Within r2SCAN, Ni9GeAs2 (P4/mmm) is found to have a Fermi-level DOS projected onto Ni 3d orbitals (per eV per Ni atom) of 0.75, a Fermi-level DOS projected onto Ge 4s orbitals (per eV per Ge atom) of 0.025, a Fermi-level DOS projected onto Ge 4p orbitals (per eV per Ge atom) of 0.23, a Fermi-level DOS projected onto As 4s orbitals (per eV per As atom) of 0.041 and a Fermi-level DOS projected onto As 4p orbitals (per eV per As atom) of 0.54.
Within r2SCAN, Al3ZnPt4La2 (P-4m2) is found to have an optical reflectivity R at 450 nm of 46 %, an optical reflectivity R at 550 nm of 51 %, an optical reflectivity R at 633 nm of 59 % and an optical reflectivity R at 650 nm of 60 %.
Within r2SCAN, Ga4Mg2Sr (Immm) is found to have an imaginary part of the dielectric constant due to interband transitions at 0.5 eV of 32, an imaginary part of the dielectric constant due to interband transitions at 0.75 eV of 15, an imaginary part of the dielectric constant due to interband transitions at 1 eV of 14, an imaginary part of the dielectric constant due to interband transitions at 1.25 eV of 13, an imaginary part of the dielectric constant due to interband transitions at 1.5 eV of 14 and an imaginary part of the dielectric constant due to interband transitions at 2 eV of 20.
Within r2SCAN, YAlGe (I4/mmm) is found to have a DOS(EF) of 0.41 per eV per atom.
Within r2SCAN, CuPt4La2Sb3 (P-4m2) is found to have an imaginary part of the dielectric constant due to interband transitions at 3 eV of 11 and an imaginary part of the dielectric constant due to interband transitions at 5 eV of 7.9.
Within r2SCAN, CsSbTeO6 (P312) is found to have a Te 5s orbital occupancy per atom of 0.8, a VBM-referenced center of mass of the occupied Te 5s partial DOS of -9.12 eV, a Te 5p orbital occupancy per atom of 1.3, a VBM-referenced center of mass of the occupied Te 5p partial DOS of -4.64 eV, an O 2p orbital occupancy per atom of 5.0 and a VBM-referenced center of mass of the occupied O 2p partial DOS of -1.80 eV.
Within r2SCAN+rVV10, ReNaCl6 (C2/m) is found to have a volume of 24.9 Å³/atom.
Within r2SCAN+rVV10, SnHgK2Te4 (I-42m) is found to have an n-type DOS effective mass of 0.26 mₑ, a NC (300 K) of 3.2e+18 cm⁻³, an energy difference between the first and second conduction bands of 2.25 eV, a hole eff. mass of 0.75 mₑ, a valence-band density-of-states effective mass of 2.0 mₑ and a 300 K effective density of valence-band states NV of 7.1e+19 cm⁻³.
V2SrO6 (C222) was studied in r2SCAN shifted to the HSE06 gap, where its long-wavelength refractive index equals 2.00, its electronic contribution to the dielectric constant equals 3.99, its index of refraction n for 589 nm light equals 2.06, its double refraction at long wavelengths equals 0.098, its 589 nm birefringence equals 0.105 and its Abbe number Vd equals 23.
Within r2SCAN, SnMgBa2 (Fm-3m) is found to have a bulk modulus K of 24 GPa.
Within r2SCAN+rVV10 shifted to the HSE06 gap, AuCs3Te2 (R-3c) is found to have a refractive index perpendicular to the c axis at 589 nm of 2.01 and a refractive index along the c axis at 589 nm of 2.47.
Within r2SCAN, LaMgCuGa (F-43m) is found to have an optical reflectivity R at 450 nm of 50 %, an optical reflectivity R at 550 nm of 57 %, an optical reflectivity R at 633 nm of 63 % and an optical reflectivity R at 650 nm of 64 %.
Within r2SCAN, Cs2RuF8 (C2/m) is found to have a theoretical electronic band gap of 1.96 eV.
Within r2SCAN, LaY2Pd2 (P4/mbm) is found to have a plasma energy ħω_p of 2.83 eV, a Fermi velocity vF (rms) of 2.59 ×10⁵ m/s, an electrical resistivity times electron MFP of 17.1 ×10⁻¹⁶ Ω m², an ωp,min of 2.61 eV, a largest intraband plasma frequency of 3.23 eV and a resistivity–mean free path product along the best axis of 13.7 ×10⁻¹⁶ Ω m².
Within r2SCAN+rVV10, NH4Mg(HSO4)(SO4)·2H2O (P-1) is found to have an n-type DOS effective mass of 0.53 mₑ, a NC (300 K) of 9.6e+18 cm⁻³, an energy difference between the first and second conduction bands of 2.14 eV, a hole eff. mass of 49 mₑ, a valence-band density-of-states effective mass of 16 mₑ and a 300 K effective density of valence-band states NV of 1.6e+21 cm⁻³.
Within r2SCAN, Sn4PdRhBa2 (Amm2) is found to have a dNN(Rh–Sn) of 2.74 Å, a dNN(Pd–Sn) of 2.78 Å, a dNN(Ba–Rh) of 3.45 Å and a dNN(Ba–Pd) of 3.47 Å.
NpAgSb2 (P4/nmm) was studied in r2SCAN, where its Np 6d orbital occupancy per atom equals 2.4, its Np 5f orbital occupancy per atom equals 4.2, its band center ε_5f − EF of occupied Np states equals -0.87 eV, its Ag 4d orbital occupancy per atom equals 9.8, its band center ε_4d − EF of occupied Ag states equals -4.92 eV and its Sb 5s orbital occupancy per atom equals 1.6.
BiInSr2As (P2_1/m) was studied in r2SCAN+rVV10, where its Fermi-level DOS projected onto Sr 4d orbitals (per eV per Sr atom) equals 0.11, its Fermi-level DOS projected onto In 5s orbitals (per eV per In atom) equals 0.075, its Fermi-level DOS projected onto In 5p orbitals (per eV per In atom) equals 0.20, its Fermi-level DOS projected onto Bi 6s orbitals (per eV per Bi atom) equals 0.027, its Fermi-level DOS projected onto Bi 6p orbitals (per eV per Bi atom) equals 0.33 and its Fermi-level DOS projected onto As 4s orbitals (per eV per As atom) equals 0.004.
Within r2SCAN, La2ZnIn3 (Pmm2) is found to have a DOS(EF) of 0.59 per eV per atom.
Within r2SCAN+rVV10, Bi2RhSr (Immm) is found to have a DOS(EF) of 0.48 per eV per atom.
Within r2SCAN, Sn4Ga2Ba3 (C2/m) is found to have a DOS(EF) (with SOC) of 0.50 per eV per atom.
Zn3Ir2MgSi2 (P3m1) was studied in r2SCAN, where its bulk modulus K equals 151 GPa.
Within r2SCAN, Ti4AuC2Sb (P-6m2) is found to have a volume-normalised absorption cross-section of a small spherical particle in water over 400–700 nm of 17 μm²/μm³ and a volume-normalised absorption cross-section of a small spherical particle in water over 700–1350 nm of 5.2 μm²/μm³.
Within r2SCAN, Li2PbGeS4 (I-42m) is found to have a mean Bader atomic volume of lithium of 3.8 Å^3, a mean Bader atomic volume of lead of 24.8 Å^3, a mean Bader atomic volume of germanium of 12.2 Å^3 and a mean Bader atomic volume of sulfur of 30.7 Å^3.
OsK2CsO4 (I-4m2) was studied in r2SCAN, where its dNN(Os–O) equals 1.84 Å, its dNN(K–O) equals 2.71 Å and its dNN(Cs–O) equals 3.01 Å.
Pd9Sc2Y (P4/mmm) was studied in r2SCAN, where its unscreened Drude plasma energy equals 4.49 eV, its minimum unscreened ħω_p over polarizations equals 4.38 eV, its ħω of the lowest plasmon equals 9.28 eV, its αs (opaque sample) equals 48 %, its visible light transmission (VLT) through a 10 nm film equals 13 % and its width of the hyperbolic frequency range equals 0.00 eV.
AgGd5S8 (I-4) was studied in r2SCAN, where its effective mass of electrons in the (001) plane equals 0.84 mₑ and its electron effective mass along c equals 1.7 mₑ.
Within r2SCAN+rVV10, Cs4S2H2Se (I4/mmm) is found to have an energy offset between the first and second valence bands of 0.08 eV.
Within HSE06, ZnCa2SbP (P2_1/m) is found to have a theoretical electronic band gap of 0.94 eV.
Pb2Mn2O5 (Pnma) was studied in r2SCAN+U, where its mean Bader charge on lead atoms equals 1.34 e, its mean Bader charge on manganese atoms equals 1.79 e and its mean Bader charge on oxygen atoms equals -1.25 e.
Within HSE06, Ba4AsSe2I (P2/m) is found to have a theoretical electronic band gap of 0.93 eV.
GaMg3Ca4 (P4/mmm) was studied in r2SCAN, where its imaginary part of the dielectric constant due to interband transitions at 3 eV equals 6.0 and its imaginary part of the dielectric constant due to interband transitions at 5 eV equals 2.2.